Simulation summary

Calculations on the etch step (*O)3SiF + HCl(g) + NH3(g) → (*O)2SiClF + *OH + NH3(g) (HCl breaking the Si-O back bond, with NH3 as the proton's relay) on single-silanol-terminated (101) surface of α-cristobalite SiO$_{2}$ with a hydroxyl density of 4.9 nm⁻² (computational cell spanning 1.63 nm² in the surface plane) with r2SCAN+rVV10 yield a highest occupied level of the slab relative to the vacuum level before reaction of -8.21 eV, a lowest unoccupied orbital energy of the initial slab on the absolute vacuum scale of -1.53 eV, a highest occupied energy level of the slab relative to vacuum after the reaction step and removal of any gaseous product of -8.15 eV and an E$_{LUMO}$ − E$_{vac}$ of the slab (after the step, any gaseous product desorbed) of -1.58 eV.
Calculations on the etch step (*Ge)(*Si)(*SiF)SiF + F2(g) → (*Ge)(*SiF)SiF2 + *SiF (F2 breaking the Si-Si back bond; Ge in place of one of the site's Si neighbours) on (2×1)-reconstructed Si(100) surface with each dimer atom capped by a single F (computational cell spanning 1.18 nm² in the surface plane) with r2SCAN+rVV10 (remark: its k-points omit Γ, so the gap may be too wide) yield a highest occupied level of the slab relative to the vacuum level before reaction of -6.74 eV, a lowest unoccupied orbital energy of the initial slab on the absolute vacuum scale of -5.31 eV, a highest occupied energy level of the slab relative to vacuum after the reaction step and removal of any gaseous product of -6.87 eV and an E$_{LUMO}$ − E$_{vac}$ of the slab (after the step, any gaseous product desorbed) of -5.25 eV.